Calculated properties

Compound & Symmetry & Theory & Density of states within about 0.2 eV of the Fermi level [states/eV per atom] \\
\hline
trigonal TiZr$_2$N$_3$ & P$\bar{3}$m1, no. 164 & r2SCAN meta-GGA & 0.323 \\